{"formula": "CuAg2AsSe4", "sg": "I-4", "xc": "r2SCAN meta-GGA", "lattice constant a [Å]": 5.971, "lattice constant c [Å]": 10.92, "density [g/cm³]": 5.715, "mean distance to the nearest neighbour [Å]": 2.453}
{"formula": "SrH2SnO2BrCl", "sg": "Cm", "xc": "r2SCAN meta-GGA", "formation energy [eV/atom]": -1.7}
{"formula": "LaLi3As2", "sg": "P-3m1", "xc": "HSE06 hybrid DFT", "computed smallest direct gap [eV]": 1.363}
{"formula": "CdCaOTe", "sg": "P63mc", "xc": "SG4", "remark": "without LO-TO splitting", "highest zone-center phonon frequency [cm-1]": 508}
{"formula": "Zn3SeC3", "sg": "P-6m2", "xc": "DFT-LDA", "volume [Å³/atom]": 12}
{"formula": "ZnPd3Ca2", "sg": "R-3m", "xc": "r2SCAN+SOC", "density of states within about 0.2 eV of the Fermi level [states/eV per atom]": 0.297}
{"formula": "Zr2Hf2GeSi", "sg": "C2", "xc": "DFT (PBEsol)", "density of states within about 0.4 eV of the Fermi level [states/eV per atom]": 0.535, "highest zone-centre vibration of the computed cell [cm⁻¹]": 334.2, "energy of mixing from Hf4GeSi and Zr4GeSi in the I422 structure [meV/atom]": 2.082}
{"formula": "ZnCdS2", "sg": "P-4m2", "xc": "PET-OMat-S (machine-learned potential)", "volume [Å³/atom]": 23}
{"formula": "PdLiKCl6", "sg": "P312", "xc": "PET-OMat-S (machine-learned potential)", "formation energy [eV/atom]": -1.3}
{"formula": "AlGaN2", "sg": "Pmmn", "case": "+1.5% shear strain between [010] and [001]", "xc": "DD-RSH-CAM", "computed smallest direct gap [eV]": 4.238}
{"formula": "WNiTe", "sg": "P3m1", "xc": "r2SCAN+rVV10", "remark": "without LO-TO splitting", "highest zone-center phonon frequency [cm-1]": 194}
{"formula": "Ba2C2Te", "sg": "C2/m", "xc": "HSE06 hybrid DFT", "volume [Å³/atom]": 31}
{"formula": "In4As3Bi", "sg": "P-43m", "xc": "GFN1-xTB (tight binding)", "volume [Å³/atom]": 31}
{"formula": "VSc3O4Br4", "sg": "Fmm2", "xc": "rVV10", "bulk modulus [GPa]": 41}
{"formula": "Pb2CdSn3Se6", "sg": "C2/m", "xc": "PET-MAD-S 1.6 (machine-learned potential)", "bulk modulus [GPa]": 39}
{"formula": "Lu3Sc3TaO12", "sg": "R3", "xc": "MACE-MPA-0 (machine-learned potential)", "formation energy [eV/atom]": -3.6}